Calculated properties

Q: What does r²SCAN give for orthorhombic CoGa2Al6 in No. 71?
A: The formation energy per atom is -0.16 eV/atom.

Task: estimate the r²SCAN result for tetragonal VPdPtAu in No. 99.
Answer: formation energy per atom -0.32 eV/atom

Task: estimate the r2SCAN+U+rVV10 result for Cs2KFeCl6 in Fm-3m.
Answer: formation energy per atom -1.86 eV/atom

When Na(H3PO4)(H2PO4) (phase not stated) is measured, the formation enthalpy is -670.6 kcal/mol (298 K).
Task: estimate the r²SCAN result for Na(H3PO4)(H2PO4) in P21/c.
Answer: formation energy per atom -1.77 eV/atom

Q: What does r²SCAN give for perovskite-type copper(II) tantalate in No. 47?
A: The formation energy per atom is -2.57 eV/atom.

Q: What does r²SCAN give for Pd4In3Al in P4/mmm?
A: The formation energy per atom is -0.64 eV/atom.

Q: What does r²SCAN give for cubic YMgRhIr in No. 216?
A: The formation energy per atom is -0.64 eV/atom.

Q: What does r²SCAN give for rhombohedral Zr3Fe8Al in No. 160?
A: The formation energy per atom is -0.20 eV/atom.

Q: What does r2SCAN+U+rVV10 give for monoclinic KTiCl4 in No. 15?
A: The formation energy per atom is -2.00 eV/atom.

Q: What does r²SCAN give for orthorhombic ScNiRhAu in No. 47?
A: The formation energy per atom is -0.60 eV/atom.

Q: What does r²SCAN give for monoclinic Na2BiScO4 in No. 10?
A: The formation energy per atom is -2.20 eV/atom.

Task: estimate the r²SCAN result for tetragonal Y2RuF2 in No. 139.
Answer: formation energy per atom -2.48 eV/atom

Q: What does r²SCAN give for orthorhombic Y3Ga2Al3 in No. 63?
A: The formation energy per atom is -0.61 eV/atom.

As measured, TiO (phase not stated) has a formation enthalpy of -520 kJ/mol, or -2.69 eV/atom.
Task: estimate the r2SCAN+U result for orthorhombic titanium(II) oxide (TiO) in No. 25.
Answer: formation energy per atom -2.55 eV/atom

Task: estimate the r²SCAN result for KLi4Ag3F12 in Im-3.
Answer: formation energy per atom -2.25 eV/atom

Task: estimate the r2SCAN+U+rVV10 result for C6H4CuN2O10 in C2/c.
Answer: formation energy per atom -0.59 eV/atom